Computed values

When hexagonal WC is calculated with GGA-PBE, the density of states within about 0.4 eV of the Fermi energy is 0.152 states/eV per atom. When TaNbN2 (space group Pmm2) (under -1% of biaxial strain in the (010) plane ({11-20} on the underlying hexagonal axes)) is calculated with GGA-PBE, the density of states within about 0.4 eV of the Fermi energy is 0.092 states/eV per atom.